DFT results

bixbyite In2O3 (Ia-3), Mg on In's site next to Mg on In's site, charge 0, on the In site with 6 O at 2.13 to 2.23 Å, atom: Mg with 6 O at 2.04 to 2.12 Å, part of the defect
functional: HSE06 ΔSCF on r2SCAN geometries
remark: such values missed their lab check, which had only other elements; the frozen core may make Mg's shifts 10 to 20% too large
core-level Mg 2p binding-energy shift (relative to Mg on In's site at charge -1): 0.40 eV

anatase TiO2 (#141), complex of Mg on the Ti site and Y on the Ti site (MgTi–YTi), charge -1, atom: Mg with 6 O at 1.91 to 2.10 Å, part of the defect
functional: r2SCAN ΔSCF
remark: such values missed their lab check, which had only other elements; the frozen core may make Mg's shifts 10 to 20% too large
core-level Mg 2p binding-energy shift (relative to Mg on Ti's site at charge -2): 0.18 eV
initial-state part of the Mg 2p shift (relative to Mg on Ti's site at charge -2): 0.18 eV
final-state (screening) part of the Mg 2p shift (relative to Mg on Ti's site at charge -2): 0.00 eV